{"formula": "AgSbS2 (silver antimony sulfide)", "sg": "P4mm, tetragonal", "xc": "r²SCAN", "remark": "without LO-TO splitting", "highest optical phonon frequency at Γ [1/cm]": 351}
{"formula": "SrIr3In2 intermetallic", "sg": "P6/mmm, hexagonal", "xc": "PBEsol", "remark": "without LO-TO splitting", "highest optical phonon frequency at Γ [1/cm]": 240}
{"formula": "Sr3Bi2O4Te2", "sg": "R-3m, rhombohedral", "xc": "rVV10", "remark": "without LO-TO splitting", "highest optical phonon frequency at Γ [1/cm]": 386}
{"formula": "AgZn2AlSe4 (silver zinc aluminum selenide)", "sg": "Pm, monoclinic", "xc": "PET-OMat-S (machine-learned potential)", "remark": "without LO-TO splitting", "highest optical phonon frequency at Γ [1/cm]": 377}
{"formula": "Ru2Mn intermetallic", "sg": "P-3m1, trigonal", "xc": "LDA", "remark": "not the ground state; doubtful; without LO-TO splitting", "highest optical phonon frequency at Γ [1/cm]": 239}
{"formula": "Cs3VTe4 (cesium vanadium telluride)", "sg": "I-43m, cubic", "xc": "LDA", "remark": "without LO-TO splitting", "highest optical phonon frequency at Γ [1/cm]": 313}
{"formula": "Mg2HgS2Te", "sg": "I-4m2, tetragonal", "xc": "PET-OMat-S (machine-learned potential)", "remark": "without LO-TO splitting", "highest optical phonon frequency at Γ [1/cm]": 321}
{"formula": "TaCl3Br", "sg": "C2/m, monoclinic", "xc": "LDA", "remark": "without LO-TO splitting", "highest optical phonon frequency at Γ [1/cm]": 376}
{"formula": "InAlAs2", "sg": "P3m1", "case": "-1% biaxial strain in the (11-20) plane", "xc": "HSE06", "remark": "without LO-TO splitting", "highest optical phonon frequency at Γ [1/cm]": 358}
{"formula": "NbMoCo8Al2", "sg": "P3m1", "xc": "SevenNet-l3i5 (machine-learned potential)", "remark": "without LO-TO splitting", "highest optical phonon frequency at Γ [1/cm]": 355}
{"formula": "Nb5Pd2 intermetallic", "sg": "I4/mmm, tetragonal", "xc": "PBEsol", "remark": "without LO-TO splitting", "highest optical phonon frequency at Γ [1/cm]": 243}
{"formula": "BaCaTi2O6 (barium calcium titanium oxide)", "sg": "Pmm2, orthorhombic", "case": "on the lattice of BaSrTi2O6", "xc": "MACE-MPA-0+D3(BJ) (machine-learned potential)", "remark": "without LO-TO splitting", "highest optical phonon frequency at Γ [1/cm]": 785}